Computed values

At the r²SCAN+rVV10 level, a freestanding ZrO2 membrane with (110) faces and 6 cation layers, derived from the tetragonal P42/nmc polymorph (indexing cell 3.6 Å × 3.6 Å × 5.2 Å, NH3 uptake of 2 per 26 Å² per side) (remark: not checked against measurements; it may have no barrier to the lower form; only metastable) shows a mean bond length of NH2 bound to 1 cation (at the surface) of 2.16 Å, a mean Bader charge of NH2 bound to 1 cation (at the surface) of -0.62 e, a mean bond length of NH3 bound to 1 cation (at the surface) of 2.37 Å, a mean Bader charge of NH3 bound to 1 cation (at the surface) of 0.04 e, a mean bond length of O bound to 2 cations (at the surface) of 2.04 Å and a mean Bader charge of O bound to 2 cations (at the surface) of -1.27 e.
According to r²SCAN+rVV10, a freestanding HfO2 membrane with (011) faces and 8 cation layers, derived from the polar oIII polymorph (Pca2_1) (polar c axis, coverage of 1 NH3 per 37 Å² on each face) (remark: not checked against measurements; it may have no barrier to the lower form; only metastable) has a mean bond length of NH2 bound to 1 cation (at the polarization's positive face) of 2.08 Å, a mean Bader charge of NH2 bound to 1 cation (at the polarization's positive face) of -0.61 e, a mean bond length of O bound to 3 cations (at the polarization's positive face) of 2.11 Å, a mean Bader charge of O bound to 3 cations (at the polarization's positive face) of -1.31 e, a mean bond length of OH bound to 2 cations (at the polarization's positive face) of 2.18 Å and a mean Bader charge of OH bound to 2 cations (at the polarization's positive face) of -0.72 e.